crystal	case	functional	remark	ICOHP_avg,before of retained Sr–O back bonds for surface Sr that ends up bonded to 1 added Br [eV]	final-state average ICOHP of the unbroken back bonds to O of surface Sr atoms having 1 added Br neighbors [eV]
initially bare tetragonal SrTiO3(001), TiO2-ended, after replacing 2.5 O per nm² by 2 Br each	1.21 nm² cell	r2SCAN+rVV10	a rebuilt layer, which a real surface needn't reach; from a provisional projection	-0.59	-0.47